Task: estimate the DFT (r2SCAN) result for VPd2Au in P4/mmm, no. 123 (ε_[100] = -0.75%, uniaxial) (remark: without LO-TO splitting).
Answer: highest Γ-point phonon frequency 279 1/cm

Task: estimate the OFR2 result for Zr2GaP in R-3m, no. 166.
Answer: E_form -1.00 eV/atom

Q: What does DFT-LDA give for Zn5S2Se2Te in R3m?
A: The computed VBM–CBM gap is 0.22 eV.

Q: What does SevenNet-l3i5 (machine-learned potential) give for Cs2AgI in P4/mmm?
A: The average volume per atom is 47.9 Å3/atom.

Task: estimate the vdW-DF3-opt1 result for MgAu3B in Pm-3m, no. 221.
Answer: softest optical mode frequency at q = 0 (negative if unstable) -58.73 1/cm

Task: estimate the rVV10 result for CaGe3S4 in Pm, no. 6 (remark: without LO-TO splitting).
Answer: highest Γ-point phonon frequency 267 1/cm

Task: estimate the vdW-DF-C09 result for TaVPt2Al2 in P-4m2 (remark: without LO-TO splitting).
Answer: highest Γ-point phonon frequency 345 1/cm

Task: estimate the PBEsol+SOC result for Sn3Ge7 in R3m.
Answer: computed VBM–CBM gap 0.00 eV

Task: estimate the HSE06+D3(BJ) result for GeInSbSe in P3m1, no. 156.
Answer: average volume per atom 27.8 Å3/atom

Task: estimate the PET-OMAD-S (machine-learned potential) result for BaCaZnTe3 in Cmcm, no. 63.
Answer: average volume per atom 32.0 Å3/atom

Q: What does MACE-MPA-0 (machine-learned potential) give for Li5AgCu4 in Cmmm, no. 65 (ε_[100] = -1.5%, uniaxial)?
A: The average volume per atom is 14.2 Å3/atom.

Q: What does vdW-DF-cx give for Nb3GaC2 in P63/mmc (remark: doubtful: it includes the strain energy of another functional's geometry)?
A: The E_form is -0.67 eV/atom.